First-principles data

When Sb₂Sr₂CaFe₂O₈ (space group I4/mmm) is calculated with HSE06, the net magnetic moment μ is 0.55 μB/atom.